crystal; symmetry; case; functional; remark; surface energy [J/m2]
NaY5W12O32; P2/m; (10-1) surface; r2SCAN; may be polar; 1.0
CaCu5-type ThFe5; -; (21-30) surface plane; r2SCAN; -; 2.0
Sr4Mg2WTeO12; P-1; (0 1 1) surface plane; r2SCAN+rVV10; -; 1.6
B5AsP4; C2221; (1 0 0) surface plane; r2SCAN+rVV10; may be polar; 2.6
Ca2Rh3Ir3B4; P2/m; (2 0 1) surface plane; r2SCAN; -; 2.3
EuGa14SiAs16; I-42m; (1 1 0) surface plane; r2SCAN; -; 0.6
La12Ta3ReO28; Pm; (0 1 1) surface plane; r2SCAN; may be polar; 0.9
Hf2O3(OH)2; P21/c; (100) surface; r2SCAN; -; 0.2